DFT results

tetragonal SrSe3 in #113 by r2SCAN and r2SCAN+rVV10 (remark: signs depend on the cell's orientation) → Pockels coefficient r63 1.69 pm/V, Pockels coefficient r41 0.49 pm/V
orthorhombic La3AlO6 in #36 by r2SCAN meta-GGA (remark: signs depend on the cell's orientation) → Pockels coefficient r51 -1.63 pm/V, Pockels coefficient r13 -1.38 pm/V, Pockels coefficient r23 -1.36 pm/V, Pockels coefficient r33 0.42 pm/V, Pockels coefficient r42 -0.33 pm/V
BiTiNbO6 in P1 by r2SCAN meta-GGA (remark: signs depend on the cell's orientation) → Pockels coefficient r12 2.23 pm/V, Pockels coefficient r51 -2.01 pm/V, Pockels coefficient r52 1.99 pm/V, Pockels coefficient r62 -1.68 pm/V, Pockels coefficient r43 1.38 pm/V, Pockels coefficient r53 1.10 pm/V
triclinic La2Si2O7 in #1 by r2SCAN meta-GGA (remark: signs depend on the cell's orientation) → Pockels coefficient r42 -0.15 pm/V, Pockels coefficient r43 -0.05 pm/V, Pockels coefficient r52 -0.04 pm/V, Pockels coefficient r41 -0.03 pm/V, Pockels coefficient r23 0.02 pm/V, Pockels coefficient r13 0.00 pm/V
cinnabar-type HgTe by r2SCAN and r2SCAN+rVV10 (remark: signs depend on the cell's orientation) → Pockels coefficient r11 2.98 pm/V, Pockels coefficient r41 -2.15 pm/V
Na2ZnGeO4 in Pc by r2SCAN meta-GGA (remark: signs depend on the cell's orientation) → Pockels coefficient r11 0.85 pm/V, Pockels coefficient r31 -0.48 pm/V, Pockels coefficient r53 -0.33 pm/V, Pockels coefficient r62 -0.18 pm/V, Pockels coefficient r13 0.14 pm/V, Pockels coefficient r42 -0.13 pm/V
monoclinic LaZrF7 in #4 by r2SCAN meta-GGA (remark: signs depend on the cell's orientation) → Pockels coefficient r41 -0.03 pm/V, Pockels coefficient r12 -0.02 pm/V
CuAl3Se5 in P1 by r2SCAN meta-GGA (remark: signs depend on the cell's orientation) → Pockels coefficient r31 -1.12 pm/V, Pockels coefficient r21 1.08 pm/V, Pockels coefficient r53 -1.07 pm/V, Pockels coefficient r41 1.03 pm/V, Pockels coefficient r62 1.01 pm/V, Pockels coefficient r63 1.00 pm/V